Computed values

Q: What does HSE06 at r²SCAN's lattice give for the C vacancy adjacent to H at an interstitial site in 4H-silicon carbide (4H polytype, charge 0, Cs symmetry, local vibrational mode: the highest of 2, mainly a stretch of Si-H) (remark: rough, as the stretch pulls hard on its neighbours)?
A: The vibrational wavenumber in the harmonic approximation using a cell with 96 sites and a single k point is 1332 cm^-1.

Task: estimate the r2SCAN meta-GGA result for the Cu(fcc)/Ru(hcp) interface with (111)/(0001) orientation (lowest in energy among 3 small supercells, in bottom-up order, commensurate at 13:12 surface cells, at most 1.4% strain, 16° relative rotation of close-packed rows, roughly 25% of atoms randomly interchanged between the two interfacial monolayers) (remark: this method missed its lab check; the mixing is imposed, and needn't be stable).
Answer: work of adhesion per unit area for Ru atop Cu, including the energy of reversing the intermixing 2.92 J/m2

Task: estimate the rev-vdW-DF2 result for the C2H4 adsorbate on the Al/Rh-terminated RhAl(110) facet.
Answer: d(C_ads–Rh_surf), shortest 2.23 Å, r(C–H) within the adsorbate 1.09 Å and length of the C–C bond in the adsorbed state 1.41 Å

Task: estimate the optB88-vdW//r²SCAN+rVV10 result for the reaction SiHCl3 → SiHCl2* + Cl* on Ge(100)-p(2×2) (bare surface, buckled dimers) (1.28 nm² surface unit cell) (remark: r2SCAN+rVV10 missed its lab check on barriers; a lower path may exist).
Answer: activation energy from the adsorbed state 0.46 eV and energy of the transition state with respect to the separated reactants -0.07 eV

Task: estimate the RPBE result for a substitutional Pd atom in cobalt [Fm-3m].
Answer: local magnetic moment on the solute atom 0.3 μB and change in total magnetic moment due to the defect -1.5 μB

Q: What does r²SCAN on HSE06 geometries give for a substitutional Mn atom in silicon-I (charge 0, spin 3/2, about C3v symmetry, nucleus: Si with 3 Si at 2.33 to 2.34 Å and 1 Mn at 2.42 Å, 2.42 Å from the atom with the most spin) (remark: may be spin-contaminated)?
A: The N↑ − N↓ in the atom's Voronoi cell is 0.030 electrons.

Task: estimate the r²SCAN+rVV10 with PBEsol's Born charges and ε∞ result for a NaCl-type MgO–BeO superlattice with (111) orientation (4 and 2 cation planes in turn, stress-free, space group P1, pseudocubic axes a ≤ b ≤ c, single domain at 0 K and fixed strain) (remark: not checked against measurements; the rock-salt cell is partly reconstructed; functionals give different space groups; r2SCAN+rVV10 misses the rise in permittivity seen in real (Be,Mg)O films).
Answer: isotropic average of the static dielectric tensor 10.4, static k value (out of plane) 9.67, total (electronic + ionic) dielectric constant along a 10.2, static dielectric tensor component ε_bb 9.77 and static dielectric constant along c 11.1

Task: estimate the HSE06 (relaxed in HSE06) + transition-state theory with r²SCAN prefactors result for interstitial H in amorphous Ga-Zn oxide (Ga:Zn = 1:2) (156-atom sample no. 1) (remark: a learned potential made the glass; the activation energy is too high, to judge by measurements).
Answer: log₁₀(D / cm² s⁻¹) in charge state +1 at 100 °C -18.2, log₁₀(D / cm² s⁻¹) in charge state +1 at 200 °C -14.8, log₁₀(D / cm² s⁻¹) in charge state +1 at 300 °C -12.5 and log₁₀(D / cm² s⁻¹) in charge state +1 at 400 °C -11.0

Task: estimate the r²SCAN+rVV10//rev-vdW-DF2 result for the surface reaction C2H5(ads) + O(ads) → C2H4(ads) + OH(ads) on Mo(321) (remark: the same calculation in rev-vdW-DF2 missed its lab check).
Answer: barrier height from the separately adsorbed reactants 1.50 eV

Q: What does PBE0-D3(BJ)//ωB97X-D3(BJ) give for gaseous SiMe⁻ (triplet, anion of: methylsilicon) (remark: the singlet is spin-contaminated, so the true gap is probably about twice this)?
A: The relative electronic energy of the singlet (triplet = 0) is 0.21 eV.

Q: What does r2SCAN meta-GGA give for a free-standing (0001) slab, 1.75 nm thick, of molybdenum phosphide [P-6m2] (11 atomic planes thick, phosphorus outermost on each side)?
A: The Fermi-level DOS per atom is 0.474 states/(eV atom).

Q: What does r2SCAN meta-GGA give for Ti_Ta in a-Ta4N5 (site-averaged) (remark: a learned potential made the glass)?
A: The atoms-in-molecules (AIM) charge on Ti is 1.77 e, the volume assigned to titanium by Bader partitioning of the charge density is 8.9 Å3, the magnetic moment per Ti atom is 0.0 μB and the separation of the titanium atom from its closest neighbor is 1.99 Å.